Computed values

Within r²SCAN+rVV10, AgHgZnGaSe₄ (0 0 1) in No. 82 is found to have a surface energy of 0.59 J/m².
As₂O₅ in No. 62 was studied in DFT (r2SCAN), where its density ρ equals 4.75 g/cm3 and its cohesive energy equals 3.99 eV/atom. When As2O5 (P212121) is measured, the cohesive energy is 4.0329 eV per atom (0 K). When As2O5 (phase not stated) is measured, the density is 4.32 g/cm³ (described as amorphous powder).
Within r²SCAN, without spin-orbit coupling, over all directions, BeSiO₃ in No. 72 is found to have an electron band mass of 0.52 m0.
Within DFT (r2SCAN), MnGaO₃ in No. 12 is found to have a density ρ of 5.21 g/cm3, an energy above the lowest-energy combination of other phases of 35 meV atom⁻¹ and a cohesive energy of 4.96 eV/atom.